Relaxed structures from a DFT study of the reaction AsH3(g) → AsH2* + H* (dissociative adsorption; AsH2 goes to the In atom and H to the As atom) at two bonded surface atoms (bare In and bare As) on clean InAs(110)

They can include metastable forms and reference structures, such as a clean host or a free molecule. Learned potentials proposed many of the starting structures, and made any amorphous part.

A slab (As31H15In30), relaxed in r2SCAN+rVV10 with the first 24 atoms held:
76
Lattice="12.9031 0 0 0 12.1652 0 0 0 27.5" pbc="T T F"
H 0 1.01 6
H 4.301 1.01 6
H 8.602 1.01 6
H 0 7.093 6
H 4.301 7.093 6
H 8.602 7.093 6
H 2.151 3.679 6.18
H 6.452 3.679 6.18
H 10.753 3.679 6.18
H 2.151 9.761 6.18
H 6.452 9.761 6.18
H 10.753 9.761 6.18
In 0 0 7.429
In 4.301 0 7.429
In 8.602 0 7.429
As 2.151 4.562 7.429
As 6.452 4.562 7.429
As 10.753 4.562 7.429
In 0 6.083 7.429
In 4.301 6.083 7.429
In 8.602 6.083 7.429
As 2.151 10.645 7.429
As 6.452 10.645 7.429
As 10.753 10.645 7.429
In 2.15 2.952 9.538
In 6.453 2.953 9.54
In 10.754 2.954 9.539
In 2.155 9.032 9.535
In 6.447 9.031 9.537
In 10.752 9.032 9.537
As 0.001 1.428 9.605
As 4.303 1.43 9.604
As 8.603 1.43 9.602
As 0.003 7.512 9.606
As 4.301 7.505 9.605
As 8.6 7.51 9.606
As 2.15 4.431 11.732
As 6.456 4.43 11.732
As 10.756 4.432 11.731
In 0.003 5.968 11.717
In 4.303 5.959 11.714
In 8.605 5.965 11.716
As 2.153 10.521 11.723
As 6.454 10.52 11.725
As 10.753 10.516 11.728
In 12.901 12.049 11.713
In 4.304 12.056 11.716
In 8.604 12.053 11.713
As 4.302 7.507 13.839
As 0.008 1.429 13.857
As 4.306 1.445 13.859
As 8.594 1.438 13.856
As 0.006 7.514 13.866
As 8.601 7.513 13.862
In 2.164 9.038 13.94
In 6.443 9.039 13.947
In 2.153 2.972 13.969
In 6.449 2.986 13.98
In 10.754 2.951 13.957
In 10.754 9.037 13.952
In 0.001 11.62 15.549
In 4.314 11.633 15.544
In 8.618 11.627 15.545
In 0.004 5.532 15.557
In 8.599 5.538 15.561
In 4.293 5.661 15.686
As 2.151 4.249 16.276
As 10.752 4.25 16.273
As 6.445 4.27 16.289
As 2.164 10.339 16.262
As 6.463 10.341 16.266
As 10.758 10.328 16.277
As 4.034 7.295 18.05
H 4.726 8.583 18.411
H 2.647 7.682 18.481
H 4.396 6.524 19.294

A slab (As31H15In30), relaxed in r2SCAN+rVV10 with the first 24 atoms held:
76
Lattice="12.9031 0 0 0 12.1652 0 0 0 27.5" pbc="T T F"
H 0 1.01 6
H 4.301 1.01 6
H 8.602 1.01 6
H 0 7.093 6
H 4.301 7.093 6
H 8.602 7.093 6
H 2.151 3.679 6.18
H 6.452 3.679 6.18
H 10.753 3.679 6.18
H 2.151 9.761 6.18
H 6.452 9.761 6.18
H 10.753 9.761 6.18
In 0 0 7.429
In 4.301 0 7.429
In 8.602 0 7.429
As 2.151 4.562 7.429
As 6.452 4.562 7.429
As 10.753 4.562 7.429
In 0 6.083 7.429
In 4.301 6.083 7.429
In 8.602 6.083 7.429
As 2.151 10.645 7.429
As 6.452 10.645 7.429
As 10.753 10.645 7.429
In 2.151 2.951 9.538
In 6.452 2.952 9.539
In 10.753 2.952 9.538
In 2.153 9.034 9.537
In 6.449 9.033 9.537
In 10.753 9.033 9.537
As 0.001 1.428 9.605
As 4.302 1.428 9.606
As 8.602 1.429 9.602
As 0.003 7.512 9.605
As 4.301 7.509 9.604
As 8.601 7.511 9.605
As 2.15 4.429 11.733
As 6.454 4.43 11.73
As 10.755 4.434 11.727
In 0.003 5.968 11.716
In 4.301 5.96 11.71
In 8.604 5.965 11.713
As 2.154 10.517 11.728
As 6.453 10.52 11.726
As 10.755 10.517 11.728
In 0.002 12.05 11.715
In 4.302 12.054 11.719
In 8.605 12.051 11.713
As 4.303 7.507 13.844
As 0.005 1.436 13.856
As 4.303 1.436 13.866
As 8.6 1.435 13.856
As 0.004 7.516 13.861
As 8.601 7.515 13.858
In 2.155 2.969 13.971
In 6.452 2.971 13.968
In 10.753 2.96 13.955
In 2.159 9.041 13.954
In 6.447 9.043 13.95
In 10.753 9.041 13.954
In 8.61 11.626 15.547
In 12.897 11.628 15.549
In 0.005 5.542 15.557
In 8.605 5.542 15.555
In 4.302 5.598 15.628
In 4.304 11.625 15.559
As 2.153 4.257 16.284
As 6.455 4.26 16.282
As 10.756 4.253 16.274
As 2.146 10.342 16.273
As 6.461 10.337 16.272
As 10.753 10.332 16.276
H 4.277 7.881 16.935
H 5.19 6.572 18.436
H 3.029 6.826 18.385
As 4.23 7.755 18.452

A slab (As31H15In30), relaxed in r2SCAN+rVV10 with the first 24 atoms held:
76
Lattice="12.9031 0 0 0 12.1652 0 0 0 27.5" pbc="T T F"
H 0 1.01 6
H 4.301 1.01 6
H 8.602 1.01 6
H 0 7.093 6
H 4.301 7.093 6
H 8.602 7.093 6
H 2.151 3.679 6.18
H 6.452 3.679 6.18
H 10.753 3.679 6.18
H 2.151 9.761 6.18
H 6.452 9.761 6.18
H 10.753 9.761 6.18
In 0 0 7.429
In 4.301 0 7.429
In 8.602 0 7.429
As 2.151 4.562 7.429
As 6.452 4.562 7.429
As 10.753 4.562 7.429
In 0 6.083 7.429
In 4.301 6.083 7.429
In 8.602 6.083 7.429
As 2.151 10.645 7.429
As 6.452 10.645 7.429
As 10.753 10.645 7.429
In 2.149 2.952 9.538
In 6.452 2.951 9.537
In 10.752 2.953 9.538
In 2.151 9.033 9.537
In 6.45 9.034 9.537
In 10.753 9.033 9.537
As -0.001 1.428 9.604
As 4.301 1.428 9.605
As 8.603 1.427 9.604
As 0.001 7.51 9.605
As 4.301 7.509 9.604
As 8.601 7.511 9.605
As 2.149 4.432 11.731
As 6.452 4.431 11.729
As 10.751 4.436 11.728
In 0.001 5.969 11.717
In 4.301 5.961 11.711
In 8.599 5.969 11.717
As 2.151 10.515 11.729
As 6.45 10.516 11.729
As 10.755 10.514 11.728
In 8.603 12.046 11.712
In 0.001 12.05 11.715
In 4.299 12.051 11.716
As 4.301 7.505 13.847
As 0.005 1.44 13.855
As 4.298 1.437 13.859
As 8.601 1.431 13.853
As 0.001 7.515 13.864
As 8.598 7.515 13.865
In 2.154 2.976 13.971
In 6.452 2.963 13.96
In 10.752 2.96 13.953
In 2.156 9.041 13.957
In 6.442 9.041 13.955
In 10.751 9.042 13.956
In 12.891 11.631 15.547
In 0.002 5.541 15.562
In 8.603 5.534 15.556
In 4.311 5.595 15.63
In 4.291 11.631 15.556
In 8.605 11.627 15.551
As 6.456 4.243 16.274
As 10.755 4.247 16.275
As 2.154 4.263 16.288
As 2.138 10.344 16.274
As 6.447 10.347 16.271
As 10.749 10.333 16.277
H 4.03 7.778 17.048
H 5.933 7.131 17.913
As 4.638 7.715 18.446
H 4.061 6.326 18.693
